Computed values

r2SCAN+U predicts that NbCrBa$_{2}$O$_{6}$ in P6$_{3}$/mmc has an O 2p electron count per atom (filled states) of 5.1 and an oxygen 2p band centre (filled states only, valence band top at zero) of -2.96 eV.
DFT-r2SCAN predicts that RuTi$_{3}$Bi$_{6}$O$_{18}$ in P1 has a density of states at the Fermi energy of 0.16 per eV per atom.
DFT-r2SCAN predicts that Zn$_{5}$Au in Cm has an unscreened intraband plasma energy of 7.67 eV, a smallest eigenvalue of the unscreened plasma frequency tensor of 7.34 eV, a lowest plasmon excitation energy of 12.44 eV, a Q$_{LSP}$ (−ε′/ε″) at 633 nm of 0.40, a solar absorptance α$_{s}$ (opaque) of 25 % and a visible light transmittance of a 10 nm film of 10 %.
r2SCAN+rVV10 gives C18H12AuS12 in P-1 a gold site moment of 0.10 μ_B.
DFT-r2SCAN gives Cu$_{2}$PtFe in I4/mmm a formation energy from the elements of -0.1 eV/atom.
DFT-r2SCAN predicts that Sc3In5 in Cmmm (remark: metallic, and in good metals electrons carry most of the heat) has a B/G of 1.86, a speed of sound (longitudinal) of 4.28 km/s, a sound velocity v$_{T}$ (shear mode) of 2.40 km/s, a Debye velocity of 2.67 km/s, a Debye characteristic temperature of 281 K and a κ$_{L}$,min of 0.63 W/mK.
r2SCAN+rVV10 gives AgBa$_{2}$Sb in Amm2 a Ba-5d N(E$_{F}$) per eV per Ba atom of 0.071, an Ag-4d N(E$_{F}$) per eV per Ag atom of 0.004, a Sb-5s N(E$_{F}$) per eV per Sb atom of 0.002 and a Sb-5p N(E$_{F}$) per eV per Sb atom of 0.043.
r2SCAN+rVV10 predicts that MoOAsF$_{9}$ in P2$_{1}$/c has a mean Bader effective charge Q$_{B}$ of Mo of 3.02 e, a mean Bader effective charge Q$_{B}$ of As of 3.26 e, a mean Bader effective charge Q$_{B}$ of O of -0.62 e and a mean Bader effective charge Q$_{B}$ of F of -0.63 e.
r2SCAN+U gives NpNiAg$_{2}$O$_{6}$ in R$\bar{3}$ a mean Bader effective charge Q$_{B}$ of Ag of 0.83 e, a mean Bader effective charge Q$_{B}$ of Ni of 1.44 e, a mean Bader effective charge Q$_{B}$ of Np of 2.88 e and a mean Bader effective charge Q$_{B}$ of O of -1.00 e.
r2SCAN+rVV10 predicts that CuPdSrBa in R3m has a C$_{abs}$/V of a small sphere in water (400–700 nm) of 30 μm²/μm³ and a C$_{abs}$/V of a small sphere in water (700–1350 nm) of 10 μm²/μm³.
r2SCAN + SOC gives SnCeRb$_{2}$Se$_{4}$ in P2/m a valence-band spin splitting Δ$_{v}$ of 0.00 meV, a linear-in-k valence-band spin-splitting parameter of 0.00 eV Å, a conduction band spin-splitting energy of 0.00 meV and a spin-splitting coefficient α for conduction electrons of 0.00 eV Å.
DFT-r2SCAN gives CmTeF in P4/nmm a Cm spin moment magnitude (with SOC) of 6.44 μ_B.